The reaction O-H* + SnCl4 → O-SnCl3* + HCl on OH-terminated amorphous SiO2 (4.1 OH nm⁻²) (supercell area of 1.45 nm²) was studied in ωB97M-V//r²SCAN+rVV10 (remark: r2SCAN+rVV10 missed its lab check on barriers; a lower path may exist; one patch of a glass that a learned potential made; the slab has a lower form), where its activation barrier (from the adsorbed state) equals 0.91 eV and its transition-state energy (relative to the separated reactants) equals 0.17 eV.